Calculated properties

scandium aluminum nitride ScAl<sub>3</sub>N<sub>4</sub> (space group Amm2); DFT-r2SCAN; calculated bandgap: 3.35 eV
Ba<sub>3</sub>SiO<sub>5</sub> (tribarium silicate) (space group P-43m); DFT-PBEsol; m<sub>e</sub>*: 0.40 m_0
Ta-Re compound Ta<sub>4</sub>Re (space group R-3m); MACE-MPA-0 (machine-learned potential); V/N: 17.3 A^3/atom
CaLaAsTe (space group R3m); DFT-r2SCAN; ΔE<sub>f</sub>: -1.84 eV atom⁻¹
magnesium cobalt germanide MgCoGe (space group P4/nmm), +0.75% (001) biaxial strain; optPBE-vdW; lowest Γ-point phonon frequency excluding acoustic modes (imaginary reported as negative): 134.7 cm⁻¹
ruthenium silicide Ru<sub>2</sub>Si (space group Fm-3m), 4 GPa; DFT-HSE06; density of states N(E) averaged over approximately E<sub>F</sub> ± 0.2 eV: 0.797 states/eV per atom; mean Fermi speed: 6.168 10⁵ m/s
francium thallium indium chloride Fr<sub>2</sub>Tl<sub>3</sub>InCl<sub>6</sub> (space group Amm2); DFT-r2SCAN; m<sub>e</sub>*: 0.61 m_0
Ir-Co compound Ir<sub>3</sub>Co (space group Pm-3m); DFT (LDA); density of states N(E) averaged over approximately E<sub>F</sub> ± 0.2 eV: 1.408 states/eV per atom
GeC<sub>7</sub> (space group P-43m); GFN1-xTB (tight binding); mixing energy relative to Ge and C in the Fd-3m structure: 960.4 meV/atom
CsCo2P2 (space group I4/mmm), -0.8% uniaxial strain along [001]; PET-OMat-S (machine-learned potential); lowest Γ-point phonon frequency excluding acoustic modes (imaginary reported as negative): 68.68 cm⁻¹
titanium molybdenum ruthenium nitride TiMo<sub>2</sub>RuN<sub>4</sub> (space group P-3m1); SevenNet-0 (machine-learned potential) (remark: doubtful: the cell is unstable against strain in DFT); c<sub>44</sub>: 39.26 GPa; VRH Poisson's ratio: 0.399; longitudinal acoustic velocity (polycrystalline average): 7.604 km/s; polycrystalline shear wave velocity: 3.124 km/s; Θ<sub>D</sub> (elastic): 484.6 K
beryllium copper phosphide BeCuP (space group P6<sub>3</sub>mc); SevenNet-l3i5 (machine-learned potential); incompressibility: 86 GPa
zinc-blende beryllium selenide (space group F-43m), +1.5% (001) biaxial strain; DFT (LDA); V/N: 16.8 A^3/atom
beta-gallium mononitride, 6 GPa; DFT-r2SCAN; unit-cell parameter a: 4.463 angstrom; ρ: 6.255 g cm⁻³; average nearest-neighbor distance: 1.933 angstrom; shortest bond length from N to its first coordination sphere: 1.933 angstrom; first-shell N bond distance (max.): 1.933 angstrom; volume strain ε<sub>V</sub>: -2.835 %; vs experiment: GaN (zincblende, F-43m) at ambient pressure: density 6.095 g/cm³; GaN (β, F-43m) at ambient pressure: a = 4.52 Å
MoSi2-type Ti<sub>2</sub>Pd (space group I4/mmm), +1.5% (110) biaxial strain; DFT-r2SCAN; ε<sub>zz</sub> (z normal to the (110) plane): -1.397 %
cesium lithium phosphide Cs<sub>3</sub>Li<sub>3</sub>P<sub>2</sub> (space group R-3m); GW (G₀W₀@PBEsol); calculated bandgap: 2.17 eV